Simulation summary

When Sn on the Hf site in monoclinic hafnium dioxide (space group P2_1/c, no. 14) (charge -1, spin 1/2, about C1 symmetry, nucleus: O with 3 Hf at 2.11 to 2.20 Å and 1 Sn at 2.37 Å, 2.37 Å from the atom with the most spin) is calculated with r2SCAN on HSE06 geometries (remark: this charge is never the stable one; in a test radical the isotropic part was over 25% off the all-electron value), the ¹⁷O hyperfine coupling (Axx + Ayy + Azz)/3 is -51.6 MHz and the b(¹⁷O) in A∥ = a + 2b is -7.12 MHz.
We ran HSE06 on a pair made of F on the O site and Mg on the Si site in α-quartz silicon dioxide (space group P3_221, no. 154) (charge 0, spin 1/2, about C1 symmetry, nucleus: O with 2 Si at 1.60 to 1.63 Å, 2.54 Å from the atom with the most spin) (remark: HSE06, which gave the structure, may spread the hole too far) and found that its ¹⁷O hyperfine coupling (Axx + Ayy + Azz)/3 is -1.98 MHz, its b(¹⁷O) in A∥ = a + 2b is -9.04 MHz, its ¹⁷O quadrupole coupling constant is -5.12 MHz, its EFG asymmetry parameter η is 0.32, its N↑ − N↓ in the atom's Voronoi cell is 0.047 electrons and its s-projected spin magnetization within the atom's PAW sphere is 0.001 electrons.
We ran HSE06 on F on O's site next to interstitial H in α-Al2O3 (space group R-3c) (charge -1, spin 1/2, about C1 symmetry, nucleus: O with 4 Al at 1.79 to 2.06 Å, 1.88 Å from the atom with the most spin) (remark: this charge is never the stable one) and found that its ¹⁷O hyperfine coupling (Axx + Ayy + Azz)/3 is -194 MHz, its b(¹⁷O) in A∥ = a + 2b is -12.4 MHz, its ¹⁷O quadrupole coupling constant is 1.79 MHz, its EFG asymmetry parameter η is 0.04, its N↑ − N↓ in the atom's Voronoi cell is 0.099 electrons and its s-projected spin magnetization within the atom's PAW sphere is 0.020 electrons.
When Sb on the Zr site in monoclinic zirconium oxide (space group P2_1/c, no. 14) (charge 0, spin 1/2, about C1 symmetry, nucleus: O with 1 Sb at 2.04 Å and 2 Zr at 2.09 to 2.17 Å, 2.04 Å from the atom with the most spin) is calculated with HSE06 (remark: this charge is never the stable one), the ¹⁷O hyperfine coupling (Axx + Ayy + Azz)/3 is -66.7 MHz, the b(¹⁷O) in A∥ = a + 2b is -14.7 MHz, the ¹⁷O quadrupole coupling constant is -4.61 MHz, the EFG asymmetry parameter η is 0.26, the N↑ − N↓ in the atom's Voronoi cell is 0.090 electrons and the s-projected spin magnetization within the atom's PAW sphere is 0.008 electrons.
When Ni on In's site in bixbyite In2O3 (space group Ia-3) (charge -1, spin 1, on the In site with 6 O at a mean 2.18 Å, about S6 symmetry, nucleus: O with 4 In at 2.13 to 2.23 Å, 4.55 Å from the atom with the most spin, mean of 6 alike) is calculated with PBEsol on HSE06 geometries, the ¹⁷O hyperfine coupling (Axx + Ayy + Azz)/3 is 0.42 MHz, the b(¹⁷O) in A∥ = a + 2b is -0.39 MHz, the ¹⁷O quadrupole coupling constant is 1.40 MHz and the N↑ − N↓ in the atom's Voronoi cell is 0.004 electrons.
We ran PBEsol on HSE06 geometries on a pair made of the Zn vacancy and interstitial H in IGZO (space group P2/m, no. 10) (Ga and Zn ordered in rows, charge 0, spin 1/2, about C1 symmetry, nucleus: O with 1 Ga at 1.89 Å and 1 Zn at 2.00 Å, with the most spin) (remark: this charge is never the stable one) and found that its ¹⁷O hyperfine coupling (Axx + Ayy + Azz)/3 is -21.7 MHz, its b(¹⁷O) in A∥ = a + 2b is -84.7 MHz, its ¹⁷O quadrupole coupling constant is -8.06 MHz and its N↑ − N↓ in the atom's Voronoi cell is 0.579 electrons.